DFT results

When a wurtzite mercury sulfide(11-20) slab (8.3 Å film) is calculated with PBEsol, the mean distance to the nearest neighbour is 2.477 Å, the distance between the film's outermost nuclei is 6.579 Å and the shortest distance between two atoms is 2.464 Å.
When a sheet of rhombohedral Sb2Te3 [R-3m] (1 layer) is calculated with r²SCAN+D3(BJ), the mean distance to the nearest neighbour is 3.026 Å, the height between the outermost atoms is 7.380 Å and the lattice constant a is 4.260 Å.
We ran PBE+D3(BJ) on a 2D sheet of SnSb2Se2Te2 [R3m] (2 layers) and found that its mean distance to the nearest neighbour is 2.930 Å, its height between the outermost atoms is 23.93 Å and its mean spacing of the layers is 13.35 Å.
We ran PBE+D3(BJ) on a 2D sheet of LiO4I [I41/a] (5 layers) and found that its mean distance to the nearest neighbour is 1.840 Å, its height between the outermost atoms is 14.35 Å and its mean spacing of the layers is 3.050 Å.
When the (10-10) face of vanadium molybdenum nitride (VMoN2) [P-3m1] (7.2 Å film) is calculated with r2SCAN, the mean distance to the nearest neighbour is 2.024 Å, the distance between the film's outermost nuclei is 6.106 Å and the shortest distance between two atoms is 1.960 Å.
We ran PBEsol on a barium monosilicide(001) slab [Cmcm] (6.1 Å film) and found that its mean distance to the nearest neighbour is 2.860 Å, its distance between the film's outermost nuclei is 4.597 Å and its shortest distance between two atoms is 2.366 Å.
We ran PBE on the (11-20) face of niobium vanadium nitride (NbVN2) [P3m1] (4.7 Å film) and found that its mean distance to the nearest neighbour is 1.897 Å, its distance between the film's outermost nuclei is 3.314 Å and its shortest distance between two atoms is 1.845 Å.
We ran PBE on a 2D sheet of Hf3Se4STe and found that its mean distance to the nearest neighbour is 2.645 Å, its height between the outermost atoms is 3.431 Å, its lattice constant a is 6.547 Å, its lattice constant b is 11.35 Å, its mean distance from Se to its 3 nearest neighbours is 2.685 Å and its mean distance from S to its 3 nearest neighbours is 2.544 Å.